Calculated properties

hafnium(IV) oxide (HfO2) [#29], (Sc_Hf–Ta_Hf) defect complex, charge +1, spin 1/2, about C1 symmetry, nucleus: Hf with 7 O at 2.01 to 2.24 Å, 2.24 Å from the atom with the most spin by HSE06 hybrid DFT (remark: the electron may be partly the host's own; the isotropic part lacks core polarization) → isotropic ¹⁷⁷Hf hyperfine coupling a -15.3 MHz, axial ¹⁷⁷Hf hyperfine coupling b (A∥ = a + 2b) -0.70 MHz